First-principles data

At the r2SCAN+rVV10 level, the reaction [C2H3O2]* + Ru(EtCp)(dmpd) → dmpd* + [C2H3O2]Ru(EtCp)* (Ru(EtCp)(dmpd) = (2,4-dimethylpentadienyl)(ethylcyclopentadienyl)ruthenium) at a full inhibitor layer of acetic acid (bound by AcOH → C2H3O2* + ½ H2; 5.6 per nm²) on bare TiN(100) surface (1.78 nm² surface unit cell) (remark: not checked against measurements; from a constrained structure, not a true saddle; its electronic state is in doubt) shows an activation barrier from the adsorbed state of 5.66 eV.
According to transition-state theory on optB88-vdW//r2SCAN+rVV10 (no better than guessing on published processes), the initial uptake of tricarbonyl(2,3-dimethylbutadiene)ruthenium after the inhibitor acetylacetone (enol) (100 Pa; a layer with a one-molecule gap in each cell wherever it stays) on clean Ru(0001) vs. methylated amorphous SiO2 as a proxy for SiOCH, with Si-CH3 and OH densities of 2.8 and 1.4 nm⁻² (precursor supplied at 10 Pa) (remark: r2SCAN+rVV10 missed its lab check on sticking probabilities; first steps on ideal surfaces, not a film's selectivity; one patch of a glass that a learned potential made; the slab may have a lower form; this approach missed its lab check on selectivity; uptake on Ru(0001) may be too high; uptake on SiOCH may be too low) has a base-10 logarithm of the uptake rate on Ru(0001) relative to SiOCH at 150 °C of 10.5.